{"compound": "Ti2TaMo2", "space_group": "R-3m, rhombohedral", "method": "DFT-r2SCAN", "remark": "the magnetic order is undecided", "net magnetic moment [μB/atom]": 0.1}